Al6Sb5As (space group Pm) | HSE06@PBE | calculated smallest direct gap: 1.353 eV
SnMgO2 (space group Pm) | HSE06@PBE | calculated smallest direct gap: 2.586 eV